AlGa2P2Sb in #8 (+2% biaxial strain in the (100) plane) was studied in PET-OMAD-S (machine-learned potential), where its E_strain equals 8.024 meV/atom and its average of the two in-plane principal stresses (tension taken as positive) equals 2.739 GPa.
Within DFT (PBEsol), V3IrRh2 in #12 is found to have a formation enthalpy of -0.42 eV atom⁻¹.
Within DFT (PBEsol), Tl2SnTe in I-42d is found to have a bulk elastic modulus of 29 GPa.
Within HSE06 hybrid DFT, Na2CN2 in #12 is found to have a calculated lowest direct band-gap energy E_dir of 4.421 eV.